First-principles data

crystal	space group	theory	remark	result
CsLiOsO4	I-4	PBEsol	doubtful	hole mass (harmonic mean over directions) 8.283 m_e
ZrNiCuSi2	I-4m2, #119	HISS	-	lowest optical phonon at the zone centre (negative if imaginary) 169.5 cm⁻¹
LaS2 (lanthanum disulfide)	C2/m, #12	r²SCAN	-	lowest optical phonon at the zone centre (negative if imaginary) 70.62 cm⁻¹; mean electronic relative permittivity 6.370; long-wavelength refractive index (mean over directions) 2.524
Al4S4TeSe	Cm, #8	LDA	-	energy of formation -0.94 eV per atom